1. trigonal gallium aluminum sulfide Ga7AlS8 in P3m1, +1% [11-20] uniaxial strain: BEEF-vdW calculated band gap 1.6 eV
2. zincblende zinc monoxide: HSE12s calculated band gap 2.8 eV [expt.: band gap 3.27 eV (zinc blende)]
3. hexagonal intermetallic PbSn in P-6m2: r2SCAN+D3(BJ) calculated band gap 0.0 eV
4. hexagonal Ti4N2PSe in P-6m2: WC calculated band gap 0.0 eV
5. alpha-GeTe in R3m, -2.4% biaxial strain in the (10-10) plane: r2SCAN0 calculated band gap 1.3 eV [expt.: unstrained GeTe (R3m): optical gap 0.8 eV (crystalline, approximate absorption edge, probably Burstein-shifted above the true gap)]
6. rhombohedral dilanthanum tritelluride in R-3c: r2SCAN+D3(BJ) calculated band gap 2.0 eV [expt.: La2Te3 (I-43d): band gap 1.4 eV]
7. Fe2CoNi in F222: HSE calculated band gap 0.0 eV
8. LaPrPt10 in Immm: HSE calculated band gap 0.0 eV
9. orthorhombic lanthanum zinc gallium germanide LaZn2GaGe in Imm2: rSCAN calculated band gap 0.0 eV
10. tetragonal intermetallic W3Mo3Al2 in P-4m2: HSE calculated band gap 0.0 eV
11. cubic zirconium indium boride Zr3InB in Pm-3m: r²SCAN calculated band gap 0.0 eV
12. KTaF6 in P42/mcm: HSE calculated band gap 8.5 eV
13. orthorhombic intermetallic ScRhCuAu in Pmmm: HSE calculated band gap 0.0 eV
14. Sc3MoSn2N2 in P3m1: optB88-vdW calculated band gap 0.0 eV
15. two-layer pseudowollastonite (monocalcium silicate), +1.2% [001] uniaxial strain: M06-SX calculated band gap 6.8 eV
16. rhombohedral Sc2SeS in R3m: HISS calculated band gap 0.0 eV